{"formula": "V2MoTe6", "sg": "C2/m, No. 12", "xc": "TASK", "density of states within about 0.2 eV of the Fermi level [states/eV per atom]": 0.301}
{"formula": "La2AgAl7", "sg": "P4mm", "case": "neutral Ag vacancy, 40-atom cell, from the pure elements", "xc": "SCAN+rVV10", "remark": "doubtful: it includes the strain energy of another functional's geometry", "defect formation energy [eV]": 1.59}
{"formula": "ScAgCuIn", "sg": "F-43m", "case": "Pt substituting for Cu, 1 in 8", "xc": "optB88-vdW", "density of states within about 0.4 eV of the Fermi level [states/eV per atom]": 0.417}
{"formula": "Rh5AuIn4", "sg": "P4/mmm, No. 123", "case": "point defect Pd(Rh) (next to 8 In and 6 Rh), on 1 of 20 sublattice sites", "xc": "PET-MAD-S 1.6 (machine-learned potential)", "substitution energy [eV]": -0.17}
{"formula": "B5N2P2As", "sg": "I-4m2, No. 119", "xc": "PBEsol", "energy of formation [eV per atom]": -0.19}
{"formula": "Ca2PtSi", "sg": "P21/m, No. 11", "xc": "r2SCAN", "volume [Å³ per atom]": 24.5}
{"formula": "YAuAl", "sg": "Pnma, No. 62", "xc": "r2SCAN", "computed band gap [eV]": 0.00}
{"formula": "Ta2W4PS9Se2", "sg": "P1, No. 1", "case": "long dopant–dopant distance", "xc": "HSE06+D3(BJ)", "density of states within about 0.4 eV of the Fermi level [states/eV per atom]": 0.328}
{"formula": "Sr5O4", "sg": "I4/m", "case": "Ba substituting for Sr (5-fold site), 1 in 20", "xc": "AM05", "remark": "doubtful: it includes the strain energy of another functional's geometry", "substitution energy [eV]": 0.43}
{"formula": "Nb3V2N5", "sg": "P-6m2, No. 187", "case": "point defect As(N) (next to 3 Nb and 3 V), on 1 of 20 sublattice sites", "xc": "r2SCAN", "substitution energy [eV]": 4.76}
{"formula": "Be2Cd2SnPb3As8", "sg": "C2, No. 5", "xc": "PBEsol", "volume [Å³ per atom]": 25.8}
{"formula": "MoPt2", "sg": "Immm, No. 71", "xc": "PBEsol", "energy of formation [eV per atom]": -0.40}
{"formula": "BaH2O7Br2", "sg": "C2/c, No. 15", "case": "neutral point defect Ar(i), 24-atom supercell", "xc": "PBE0", "computed widest gap near the Fermi level [eV]": 6.606, "computed gap between filled and empty levels [eV]": 6.606}
{"formula": "ZrCoSi", "sg": "P4/nmm", "case": "Al substituting for Si, 1 in 8", "xc": "LDA", "density of states within about 0.4 eV of the Fermi level [states/eV per atom]": 0.748}
{"formula": "YMg15C16N32", "sg": "R-3m, No. 166", "xc": "r2SCAN", "remark": "doubtful", "largest spin moment on one atom [μB]": 0.039}
{"formula": "Ga3N2P (100) surface", "sg": "Imm2, No. 44", "case": "thickness t = 8.5 Å", "xc": "HSE06", "electron affinity [eV]": 3.58}
{"formula": "YRuIn3", "sg": "Pm-3m, No. 221", "case": "point defect Co(Ru), on 1 of 6 sublattice sites", "xc": "SOGGA", "remark": "doubtful: it includes the strain energy of another functional's geometry", "substitution energy [eV]": 0.44}
{"formula": "CoNiCu3", "sg": "Imm2, No. 44", "xc": "r2SCAN", "density [g/cm³]": 9.165, "mean distance to the nearest neighbour [Å]": 2.474, "mean distance from Co to its 12 nearest neighbours [Å]": 2.501, "mean distance from Ni to its 12 nearest neighbours [Å]": 2.499}
{"formula": "Sr2CuGaO3S (100) surface", "sg": "P4/nmm, No. 129", "case": "thickness t = 9.6 Å", "xc": "r2SCAN", "surface energy [J/m²]": 1.01}
{"formula": "RaPdO2", "sg": "Cmcm", "case": "Se substituting for O, 1 in 16", "xc": "r2SCAN", "substitution energy [eV]": 1.75}
{"formula": "Hf5Pt3", "sg": "P63/mcm", "case": "neutral Hf-on-Pt antisite, 32-atom cell, Pt-rich", "xc": "SevenNet-0 (machine-learned potential)", "defect formation energy [eV]": 4.40}
{"formula": "La2Ru2Al", "sg": "C2/c", "xc": "r²SCAN+SOC", "volume [Å³ per atom]": 22.2}
{"formula": "Co2Pd3Ni2", "sg": "R3m, No. 160", "xc": "PBEsol", "lattice constant a [Å]": 2.620, "lattice constant c [Å]": 43.91, "density [g/cm³]": 10.58, "mean distance to the nearest neighbour [Å]": 2.523, "shortest distance between two atoms [Å]": 2.423}
{"formula": "Ba2SrIn2As4", "sg": "P-1, No. 2", "case": "neutral point defect V(Sr), 36-atom cell, μ_i = μ_i(pure element)", "xc": "MACE-MPA-0+D3(BJ) (machine-learned potential)", "defect formation energy [eV]": 3.15}
{"formula": "AgCu4Al3", "sg": "Pmma, No. 51", "case": "neutral point defect B(i), 32-atom supercell", "xc": "r2SCAN", "largest shift of a host atom [Å]": 0.600}
{"formula": "SrMg2InGe (100) surface", "sg": "I4mm, No. 107", "case": "thickness t = 9.1 Å", "xc": "r²SCAN+SOC", "computed band gap [eV]": 0.00}
{"formula": "Sr4PbS5", "sg": "I4/mmm, No. 139", "xc": "PBEsol", "mean electron mass [electron masses]": 0.21}
{"formula": "Mn2GeI6", "sg": "P-31m", "case": "neutral Mn-on-I antisite, 27-atom cell", "xc": "HSE06", "remark": "not the ground state", "computed widest gap near the Fermi level [eV]": 1.939, "computed gap between filled and empty levels [eV]": 1.939, "net spin moment of the cell [μB]": 32, "largest spin moment on one atom [μB]": 4.675}
{"formula": "Mg3Cd2ZnS6", "sg": "P3m1, No. 156", "case": "neutral point defect H(i), 48-atom cell, μ_i = μ_i(pure element)", "xc": "PET-OMat-S (machine-learned potential)", "defect formation energy [eV]": 1.50}
{"formula": "LaCu3", "sg": "P63/mmc, No. 194", "xc": "PET-OMat-S (machine-learned potential)", "bulk modulus [GPa]": 73}
{"formula": "thorium monoantimonide (ThSb)", "case": "film, in (110) orientation,, around 11 Å in thickness", "xc": "HSE06", "work function [eV]": 3.54}
{"formula": "Ti3Rh2Cu2Al", "sg": "Pmm2", "xc": "mBEEF", "density of states within about 0.4 eV of the Fermi level [states/eV per atom]": 0.844}